Calculated properties

## GdSi (gadolinium monosilicide) (Pnma), (001) facet, outermost layer GdSi, subsurface GdSi
r²SCAN results
μ_loc (topmost Gd atoms): 7.13 μ_B

## B3 Co1 Mn1(001) surface (Cmcm), outermost layer B3 Co1 Mn1, subsurface B3 Co1 Mn1
r²SCAN results
μ_loc (topmost Mn atoms): 2.95 μ_B
μ_loc (topmost Co atoms): 1.16 μ_B